Calculated properties

Crystal & Space group & Case & Functional & Fundamental gap from single-shot GW on top of r²SCAN [eV] & Minimum spin-conserving direct band gap (r2SCAN+G0W0) [eV] & Spin splitting of the conduction band edge (r2SCAN+G0W0) [eV] & Energy separation between the spin-up and spin-down valence band maxima in single-shot GW starting from r2SCAN [eV] \\
\hline
YCrTeO$_{6}$ & P-31c & start: r²SCAN & G₀W₀@r²SCAN & 4.33 & 4.41 & 0.00 & 0.00 \\
BaAg2MnV2O8 & P-3 & start: r²SCAN & G₀W₀@r²SCAN & 3.01 & 3.02 & 0.05 & 1.46 \\
Mg2VO3 & P-3m1 & start: r²SCAN & G₀W₀@r²SCAN & 2.92 & 3.18 & 0.00 & 0.00 \\
Ruddlesden-Popper Sr$_{3}$Fe$_{2}$O$_{6}$ & - & start: r²SCAN & G₀W₀@r²SCAN & 2.71 & 2.85 & 0.00 & 0.00 \\